{"compound": "hexagonal Au2C", "space_group": "P63/mmc", "method": "LDA", "formation energy [eV/atom]": 1.44}
{"compound": "orthorhombic GaAl3PAsSb2", "space_group": "Amm2", "method": "r2SCAN+D4", "formation energy [eV/atom]": -0.36}
{"compound": "trigonal AuLiTe2", "space_group": "P3m1", "method": "SevenNet-l3i5 (machine-learned potential)", "C11 [GPa]": 32.18, "C12 [GPa]": 60.81, "C13 [GPa]": 18.06, "C33 [GPa]": 62.43, "C44 [GPa]": -70.09}
{"compound": "tetragonal PtTiZr", "space_group": "I4mm", "method": "HSE06", "density of states N(E) averaged over approximately EF ± 0.2 eV [states/eV per atom]": 0.441, "average band velocity magnitude at EF [10⁵ m/s]": 6.170}